LAK gives monoclinic Te (C2/m) (remark: doubtful: the k-mesh, or the interpolation on it, may be too coarse) a density of states within about 0.2 eV of the Fermi energy of 0.171 states/eV per atom.
GGA-PBE predicts that tetragonal TiWCoAl$_{5}$ (P4/mmm) has a density of states within about 0.2 eV of the Fermi energy of 0.712 states/eV per atom, an arithmetic mean of the Voigt and Reuss shear moduli of 68.68 GPa, an E$_{VRH}$ of 177.0 GPa, an elastic constant C$_{11}$ of 190.8 GPa, an elastic constant C$_{12}$ of 151.2 GPa and an elastic constant C$_{13}$ of 84.36 GPa.
r²SCAN predicts that monoclinic RuCo$_{5}$ (C2/m) has a density of states within about 0.2 eV of the Fermi energy of 0.775 states/eV per atom, a spin polarization near E$_{F}$ of -46.67 % and a largest local magnetic moment (spin contribution) of 1.928 Bohr magnetons.
r²SCAN predicts that Ta5NbC3 (Cm) has a density of states within about 0.2 eV of the Fermi energy of 0.228 states/eV per atom.
GGA-PBEsol gives rhombohedral CoF$_{3}$ (R$\bar{3}$c) a density of states within about 0.2 eV of the Fermi energy of 1.108 states/eV per atom, a spin polarization near E$_{F}$ of -63.98 % and a largest local magnetic moment (spin contribution) of 2.258 Bohr magnetons. In the lab, it shows an ordered moment of 4.4 μB (rhombohedral VF3 type, for Co, neutron diffraction).
GGA-PBE predicts that orthorhombic Cr$_{2}$HfZrN$_{4}$ (Cmmm) (-4.5% (001) biaxial strain, out-of-plane dimension fixed) has a density of states within about 0.2 eV of the Fermi energy of 0.310 states/eV per atom, a spin polarization near E$_{F}$ of -2.10 %, a largest local magnetic moment (spin contribution) of 2.475 Bohr magnetons, an energy relative to the unstrained structure of 89.40 meV atom⁻¹ and a ⟨σ$_{∥}$⟩ (tension positive) of -32.75 GPa.
TPSS gives rhombohedral Pt$_{3}$CuAl$_{4}$ (R3) a density of states within about 0.2 eV of the Fermi energy of 0.236 states/eV per atom.
GGA-PBEsol gives hexagonal La$_{2}$MoN$_{2}$O$_{2}$ (P$\bar{6}$m2) a density of states within about 0.2 eV of the Fermi energy of 0.259 states/eV per atom and a largest local magnetic moment (spin contribution) of 0.886 Bohr magnetons.
LDA gives MnCo7 (P4/mmm) a density of states within about 0.2 eV of the Fermi energy of 1.540 states/eV per atom, a spin polarization near E$_{F}$ of -53.50 % and a largest local magnetic moment (spin contribution) of 2.426 Bohr magnetons.
optB86b-vdW predicts that a sheet of WTe$_{2}$ has a density of states within about 0.2 eV of the Fermi energy of 0.163 states/eV per atom.
r²SCAN predicts that tetragonal Ta$_{3}$Hf$_{2}$C$_{5}$ (I4/mmm) (at the lattice parameters of Ta$_{3}$Ti$_{2}$C$_{5}$) has a density of states within about 0.2 eV of the Fermi energy of 0.245 states/eV per atom.
LDA gives rock-salt TiN (Fm$\bar{3}$m) (biaxially strained by -1% in the (110) plane) a density of states within about 0.2 eV of the Fermi energy of 0.399 states/eV per atom and a Fermi velocity averaged over the Fermi surface of 7.343 10⁵ m/s.